First-principles data

Calculations on an O atom (bonded to 4 In; 3.54 Å from the defect) at an O vacancy (charge +2; the missing O was bonded to 4 In; nearest metals In at 2.4 Å, In at 2.4 Å, In at 2.6 Å, In at 2.7 Å and In at 3.6 Å) in amorphous In-Zn-O with In:Zn = 5:1 with LAK on r2SCAN geometries (remark: such values missed their lab check; a learned potential made the glass) yield a ¹⁷O quadrupolar coupling constant C_Q of 2.26 MHz. Calculations on an O atom (bonded to 1 Ga and 2 Zn; 3.30 Å from the defect) at an O vacancy holding two H (charge +2; as one H on metal and a hydroxyl; the missing O was bonded to 2 Ga and 1 Zn; nearest metals Ga at 1.8 Å, Ga at 2.1 Å, Zn at 2.5 Å, Ga at 2.9 Å and Ga at 3.1 Å) in amorphous Ga-Zn-O with Ga:Zn = 5:1 with r²SCAN (remark: such values missed their lab check; a learned potential made the glass) yield a ¹⁷O quadrupolar coupling constant C_Q of 4.87 MHz and an EFG asymmetry parameter η of 0.54. With LAK on r2SCAN geometries, we obtain for an O atom (bonded to 4 In; 3.28 Å from the defect) at an O vacancy (charge 0; the missing O was bonded to 3 In; nearest metals In at 1.8 Å, In at 2.0 Å, In at 2.6 Å, In at 3.5 Å and In at 3.8 Å) in amorphous In2O3 (remark: such values missed their lab check; a learned potential made the glass; the structure isn't a minimum in HSE06) a ¹⁷O quadrupolar coupling constant C_Q of -2.40 MHz. With r2SCAN with semicore states, we obtain for an O atom (bonded to 2 In and 2 Ga at 1.91 to 2.32 Å) in amorphous In-Ga-O with In:Ga = 1:1 (defect-free, melt-quenched sample 8) (remark: such values missed their lab check; a learned potential made the glass) a ¹⁷O quadrupolar coupling constant C_Q of 3.17 MHz. With r²SCAN, we obtain for an O atom (bonded to 2 Ga and 1 Zn; 2.90 Å from the defect) at an O vacancy (charge 0; the missing O was bonded to 2 Ga and 1 Zn; nearest metals Ga at 1.3 Å, Ga at 1.5 Å, Zn at 3.1 Å, Ga at 3.9 Å and In at 3.9 Å) in low-density a-InGaZnO$_{4}$ (ρ = 5.24 g/cm³) (remark: such values missed their lab check; a learned potential made the glass) a ¹⁷O quadrupolar coupling constant C_Q of 4.07 MHz and an EFG asymmetry parameter η of 0.80. Calculations on an O atom (bonded to 5 Zn; to 4 Zn without the defect; 3.56 Å from the defect) at an O vacancy (charge +2; the missing O was bonded to 4 Zn; nearest metals Zn at 2.3 Å, Zn at 2.4 Å, Zn at 2.6 Å, Zn at 3.3 Å and Zn at 3.4 Å) in amorphous Ga-Zn-O with Ga:Zn = 1:5 with HSE06 on r2SCAN geometries (remark: such values missed their lab check; a learned potential made the glass) yield a ¹⁷O quadrupolar coupling constant C_Q of 2.63 MHz. Calculations on an O atom (bonded to 1 In and 2 Ga; 3.40 Å from the defect) at an O vacancy (charge 0; the missing O was bonded to 3 In; nearest metals In at 1.9 Å, In at 2.0 Å, In at 2.6 Å, Ga at 2.7 Å and Ga at 3.2 Å) in a-In–Ga–Zn–O with cation ratio In:Ga:Zn = 2:1:3 with HSE06 on r2SCAN geometries (remark: such values missed their lab check; a learned potential made the glass) yield a ¹⁷O quadrupolar coupling constant C_Q of 4.10 MHz. With HSE06 on r2SCAN geometries, we obtain for an O atom (neighbours In at 2.09 Å (which has 4 O), In at 2.10 Å (5 O), Ga at 2.10 Å (5 O), In at 2.15 Å (6 O); 2.67 Å from the defect) at an O vacancy with one H 2.2 Å away (charge -1; as H on metal; the missing O was bonded to 4 In; the metals nearest to the vacant site are In at 1.8 Å, In at 2.0 Å, In at 2.4 Å, In at 2.6 Å and In at 3.7 Å) in a-In–Ga–Zn–O with cation ratio In:Ga:Zn = 3:1:1 (remark: such values missed their lab check; a learned potential made the glass; it may ionize in a larger cell; metals trap two of the electrons, and in HSE06 such forms are almost never as stable as charge +1) a ¹⁷O quadrupolar coupling constant C_Q of -1.67 MHz and an EFG asymmetry parameter η of 0.63. With LAK on r2SCAN geometries, we obtain for an O atom (bonded to 3 In and 1 Ga; 2.85 Å from the defect) at an O vacancy (charge +2; the missing O was bonded to 4 In; nearest metals In at 2.5 Å, In at 2.6 Å, In at 2.7 Å, In at 2.8 Å and Ga at 2.9 Å) in amorphous In-Ga-O with In:Ga = 3:1 (remark: such values missed their lab check; a learned potential made the glass; the sign means little, as η is near 1) a ¹⁷O quadrupolar coupling constant C_Q of 2.71 MHz. With HSE06 on r2SCAN geometries, we obtain for an O atom (bonded to 4 In; 3.63 Å from the defect) at interstitial H (charge +1; as a hydroxyl; nearest metals In at 2.7 Å, Zn at 2.7 Å, Zn at 2.8 Å, In at 2.8 Å and In at 2.9 Å) in a-In–Ga–Zn–O with cation ratio In:Ga:Zn = 4:1:1 (remark: such values missed their lab check; a learned potential made the glass) a ¹⁷O quadrupolar coupling constant C_Q of 1.63 MHz. Calculations on an O atom (bonded to 3 Ga at 1.84 to 1.94 Å) in Ga$_{2}$O$_{3}$ in the amorphous state (defect-free, melt-quenched sample 8) with LAK on r2SCAN geometries (remark: such values missed their lab check; a learned potential made the glass) yield a ¹⁷O quadrupolar coupling constant C_Q of 5.89 MHz. Calculations on an O atom (bonded to 3 Ga and 1 Zn at 1.87 to 2.17 Å) in a-In–Ga–Zn–O with cation ratio In:Ga:Zn = 1:4:1 (defect-free, melt-quenched sample 7) with r2SCAN with semicore states (remark: such values missed their lab check; a learned potential made the glass) yield a ¹⁷O quadrupolar coupling constant C_Q of -3.07 MHz.